Computed values

With HSEsol, we obtain for an ordered Ge0.4Si0.6(110) slab [C2/c] (9.3 Å layer with hydrogen surface passivation) a computed band gap of 1.89 eV.

Calculations on Zn substituting for Co in Fe2CoPd9 [P4/mmm] (1 in 4) with r²SCAN yield a total spin magnetic moment of the cell of 44.45 Bohr magnetons and a max. atomic spin moment ms of 3.557 Bohr magnetons.